Computed values

fluorite-type RaF₂ was studied in DFT-r2SCAN, where its net moment equals 0.00 μB/atom.
The point defect Bi_Mg in ordered Mg₀.₁₂₅Zn₀.₈₇₅O (P3m1) was studied in r2SCAN, against HSE06's band edges, where its defect's deepest level, from the nearer band edge equals 0.46 eV.
Within DFT-r2SCAN, NiPtSi2 (P21/m) is found to have a volume of 13.5 Å³/atom.
Within r2SCAN+rVV10, Sc₆O (112̄0) (P3̄1m) is found to have a work function of 3.55 eV.
Within DFT-r2SCAN, Y4Se3S (Cmmm) is found to have a net moment of 0.00 μB/atom.
Within DFT-r2SCAN, AlGeO₂ (011̄2) (R3̄m) is found to have a work function of 4.13 eV.
Within r2SCAN+rVV10, Mg₄ReIn₈Sn₃As₁₆ (I4̄m2) is found to have a shear modulus of 26 GPa and a Young's modulus of 67 GPa.
ScAsO₃ (R3m) was studied in DD-r2SCANH with spin-orbit coupling, where its calculated band gap equals 6.75 eV.
Sn2O3 (P21/c) was studied in DFT-HSE06, where its calculated least direct gap equals 2.65 eV, its calculated band gap with spin-orbit coupling equals 2.62 eV, its density equals 6.18 g/cm³ and its energy above competing phases equals 10 meV/atom.
Within DFT-r2SCAN, the point defect Va_Cd⁰ in KCdAs (P4/nmm) is found to have a change of the net moment by a vacancy of 0.00 μB.
Within DFT-r2SCAN, the (230) surface of Mg2GaAsN4 (Pmn21) is found to have a surface energy of 1.52 J/m2.
Zr3BeP2 (Pnma) was studied in DFT-r2SCAN, where its elongation of the equilibrium shape equals 1.04, its flatness of the equilibrium shape equals 1.05, its share of the equilibrium shape on its main form of face equals 30 %, its mean surface energy of the equilibrium shape equals 1.83 J/m², its formation energy of a 5 nm particle equals -0.956 eV per atom and its sphericity of the equilibrium shape equals 0.95.
Within the study of a defect in HSE06 (with r2SCAN's lattice and size correction), the point defect Scᵢ in monoclinic SrNb₂O₆ is found to have a defect's deepest level by HSE06, from the nearer band edge of 0.53 eV.
Within r2SCAN+U, GdBiV₂O₈ (I4̄m2) (remark: the magnetic order is undecided) is found to have a largest atomic moment of 6.89 μB, a magnetisation of 0.48 T and a lead of parallel spins over the best other order of 0.0 meV per magnetic atom.
Within DFT-r2SCAN, ThCo (Cmcm) is found to have a calculated band gap of 0.00 eV.
ZrTi3C2 (P-3m1) was studied in DFT-r2SCAN (remark: the magnetic order is undecided), where its net moment equals 0.07 μB/atom.